Calculated properties

[PET-OMAD-S (machine-learned potential)] Sr2Sc2Se5 [Ima2, No. 46]: bulk modulus = 45 GPa
[SevenNet-0 (machine-learned potential)] Ba3In2O5Se [P4/mmm, No. 123]: bulk modulus = 66 GPa
[DFT (r2SCAN)] RhPd5 [Cmmm]: bulk modulus = 199 GPa
[hybrid DFT (HSE06)] Hf5IrGa2 [I4/mmm]: bulk modulus = 133 GPa
[MACE-MPA-0 (machine-learned potential)] LaScGeN2O2 [P3m1, No. 156] (remark: doubtful: the cell is unstable against strain in DFT): bulk modulus = 120 GPa
[DFT (PBEsol)] AgRuNi2C [P4/mmm]: bulk modulus = 235 GPa
[DFT (r2SCAN)] SrPbCl6 [R-3, No. 148]: bulk modulus = 9 GPa
[DFT (r2SCAN)] Pd4Ag5 [Immm, No. 71]: bulk modulus = 135 GPa
[MACE-MPA-0 (machine-learned potential)] ScNbCoZn [P4mm, No. 99]: bulk modulus = 118 GPa
[rVV10] ordered HfS1.5Te0.5 [P3m1, No. 156], on the lattice of Pt2S3Te: bulk modulus = 106 GPa
[MACE-MPA-0 (machine-learned potential)] GaAl3N3Sb [Cm, No. 8] (remark: doubtful: it relaxed to a cell whose proportions differ from the given one's by over 8%): bulk modulus = 44 GPa
[DFT (LDA)] WMn2Ge [P4/mmm, No. 123]: bulk modulus = 285 GPa
[DFT (PBEsol)] CsPCl6 [F-43m, No. 216]: bulk modulus = 5 GPa
[MACE-MPA-0 (machine-learned potential)] CdMnSn [P4/nmm, No. 129] (remark: not the ground state): bulk modulus = 50 GPa
[DFT (PBEsol)] NiFe8Pt3 [P2/m]: bulk modulus = 195 GPa
[DFT (PBEsol)] La2Ni17 [R-3m, No. 166]: bulk modulus = 168 GPa